DFT results

Compound	Symmetry	System	Method	Closest N-Mo contact [Å]
molybdenum	#229	interstitial N paired with Ta substituting for Mo, 108-site supercell, pair separation 2.19 Å, 4 common host neighbors, N coordinated by 5 Mo	r²SCAN	1.94